First-principles data

Task: estimate the r2SCAN result for LaAgGa in Pmma.
Answer: DOS at the Fermi level 0.64 per eV per atom

Task: estimate the r2SCAN result for Rh₂FeSi in Cmcm, orthorhombic.
Answer: DOS at the Fermi level 0.45 per eV per atom

Task: estimate the r2SCAN result for MgCu₂Al in P6₃/mmc, hexagonal.
Answer: DOS at the Fermi level 0.25 per eV per atom

Q: What does r2SCAN give for Pd₁₂Sn₃As in P4/mmm, tetragonal?
A: The DOS at the Fermi level is 0.22 per eV per atom.

Q: What does r2SCAN+U+rVV10 give for Cs₄CuSb₂Br₁₂ in C2/m, monoclinic?
A: The DOS at the Fermi level is 0.15 per eV per atom.

Q: What does r2SCAN give for Ba₆Pd₂Ag in P-31m, trigonal?
A: The DOS at the Fermi level is 0.58 per eV per atom.

Task: estimate the r2SCAN result for PtCu2Au6 in C2/m.
Answer: DOS at the Fermi level 0.31 per eV per atom

Q: What does r2SCAN give for Sr₅Mg₂ in C2/c, monoclinic?
A: The DOS at the Fermi level is 0.81 per eV per atom.